First-principles data

## WCr₄Pt (F4̄3m, no. 216)
DFT (r2SCAN) results
altermagnetic stabilisation energy, min E_other − min EAM: 1.8 meV per magnetic atom